According to r²SCAN, an O atom (of a hydroxyl; neighbours Ga at 1.91 Å (which has 4 O), Ga at 1.98 Å (4 O); H at 0.988 Å; 0.99 Å from the defect) at interstitial H (charge -1; as a hydroxyl; nearest metals Ga at 2.5 Å, Ga at 2.5 Å, Ga at 2.7 Å, Ga at 2.9 Å and Zn at 2.9 Å) in non-crystalline In–Ga–Zn oxide with [In]:[Ga]:[Zn] = 1:4:1 (remark: not checked against measurements; a learned potential made the glass; metals trap two of the electrons, and in HSE06 such forms are almost never as stable as charge +1; includes a lasting rearrangement of the glass; without the cell's charged background, about 0.2 eV higher per unit of positive charge; with the core hole its sign may differ) has an O 1s binding energy shift without final-state effects, relative to the O average in the defect-free film of 0.54 eV and a defect-induced initial-state shift in the O 1s binding energy of the same atom of 0.63 eV.